Calculated properties

scalar-relativistic r2SCAN run on an isolated pair of neutral Cl and La atoms, lowest electronic state found, the interaction energy over the bare nuclei's repulsion (remark: not checked against measurements; r2SCAN's free La atom has a configuration that isn't the lowest in CCSD(T)) finished: Coulomb screening factor for atoms 1 Å apart = 0.0120, Coulomb screening factor for atoms 1.1 Å apart = 0.00895, Coulomb screening factor for atoms 1.2 Å apart = 0.00651, Coulomb screening factor for atoms 1.3 Å apart = 0.00467, Coulomb screening factor for atoms 1.4 Å apart = 0.00331, Coulomb screening factor for atoms 1.5 Å apart = 0.00225
scalar-relativistic r2SCAN run on phosphorus–niobium neutral-atom pair in isolation, lowest electronic state found, the interaction energy over the bare nuclei's repulsion (remark: not checked against measurements) finished: Coulomb screening factor for atoms 0.2 Å apart = 0.253, Coulomb screening factor for atoms 0.25 Å apart = 0.193, Coulomb screening factor for atoms 0.3 Å apart = 0.152, Coulomb screening factor for atoms 0.35 Å apart = 0.123, Coulomb screening factor for atoms 0.4 Å apart = 0.101, Coulomb screening factor for atoms 0.45 Å apart = 0.0820
scalar-relativistic r2SCAN run on an isolated pair of neutral Cr and Y atoms, lowest electronic state found, the interaction energy over the bare nuclei's repulsion (remark: not checked against measurements) finished: Coulomb screening factor for atoms 1.2 Å apart = 0.00371, Coulomb screening factor for atoms 1.3 Å apart = 0.00245, Coulomb screening factor for atoms 1.4 Å apart = 0.00158, Coulomb screening factor for atoms 1.5 Å apart = 0.000998, Coulomb screening factor for atoms 1.6 Å apart = 0.000579, Coulomb screening factor for atoms 1.8 Å apart = 0.000145
scalar-relativistic r2SCAN run on an isolated pair of neutral K and Ge atoms, lowest electronic state found, the interaction energy over the bare nuclei's repulsion (remark: not checked against measurements) finished: Coulomb screening factor for atoms 1.8 Å apart = 0.000994, Coulomb screening factor for atoms 2 Å apart = 0.000515, Coulomb screening factor for atoms 2.2 Å apart = 0.000124, Coulomb screening factor for atoms 2.4 Å apart = -0.000181, Coulomb screening factor for atoms 2.6 Å apart = -0.000384
scalar-relativistic r2SCAN run on argon–ruthenium neutral-atom pair in isolation, lowest electronic state found, the interaction energy over the bare nuclei's repulsion (remark: not checked against measurements) finished: Coulomb screening factor for atoms 0.25 Å apart = 0.185, Coulomb screening factor for atoms 0.3 Å apart = 0.147, Coulomb screening factor for atoms 0.35 Å apart = 0.119, Coulomb screening factor for atoms 0.4 Å apart = 0.0947, Coulomb screening factor for atoms 0.45 Å apart = 0.0763, Coulomb screening factor for atoms 0.5 Å apart = 0.0625
scalar-relativistic r2SCAN run on sulfur–potassium neutral-atom pair in isolation, lowest electronic state found, the interaction energy over the bare nuclei's repulsion (remark: not checked against measurements) finished: Coulomb screening factor for atoms 0.45 Å apart = 0.0997, Coulomb screening factor for atoms 0.5 Å apart = 0.0833, Coulomb screening factor for atoms 0.6 Å apart = 0.0610, Coulomb screening factor for atoms 0.7 Å apart = 0.0469, Coulomb screening factor for atoms 0.8 Å apart = 0.0362, Coulomb screening factor for atoms 0.9 Å apart = 0.0267
scalar-relativistic r2SCAN run on hydrogen–cadmium neutral-atom pair in isolation, lowest electronic state found, the interaction energy over the bare nuclei's repulsion (remark: not checked against measurements) finished: Coulomb screening factor for atoms 0.25 Å apart = 0.229, Coulomb screening factor for atoms 0.3 Å apart = 0.187, Coulomb screening factor for atoms 0.35 Å apart = 0.152, Coulomb screening factor for atoms 0.4 Å apart = 0.123, Coulomb screening factor for atoms 0.45 Å apart = 0.0990, Coulomb screening factor for atoms 0.5 Å apart = 0.0801
scalar-relativistic r2SCAN run on carbon–titanium neutral-atom pair in isolation, lowest electronic state found, the interaction energy over the bare nuclei's repulsion (remark: not checked against measurements) finished: Coulomb screening factor for atoms 0.35 Å apart = 0.155, Coulomb screening factor for atoms 0.4 Å apart = 0.128, Coulomb screening factor for atoms 0.45 Å apart = 0.107, Coulomb screening factor for atoms 0.5 Å apart = 0.0898